We ran DFT-r2SCAN on interstitial N next to a vacancy of Al in Al3Zr (I4/mmm) (vacancy on the 4e Al site, D023 structure) and found that its relaxation volume in a 200-site supercell is 3.5 Å³, its shortest defect–Al distance is 1.94 angstrom, its distance from the N defect atom to the center of the vacant site is 2.11 angstrom and its net atomic charge of the N defect atom from Bader analysis is -2.38 e.